Simulation summary

Task: estimate the r2SCAN result for PdSnSe₂ (space group Pmn2₁, No. 31).
Answer: mean Pd Bader volume 18.3 Å^3, mean Sn Bader volume 20.2 Å^3 and mean Se Bader volume 24.9 Å^3

Q: What does r2SCAN give for RbVO₂(HPO₄) (space group Pbca, No. 61)?
A: The mean Rb Bader volume is 26.3 Å^3, the mean V Bader volume is 7.0 Å^3, the mean H Bader volume is 1.3 Å^3, the mean P Bader volume is 2.8 Å^3 and the mean O Bader volume is 16.8 Å^3.